Simulation summary

Calculations on SiO2 [#122] with AFQMC on cohesion (against r2SCAN) yield a change in cohesive energy on going from DFT to auxiliary-field QMC of 0.03 eV atom⁻¹.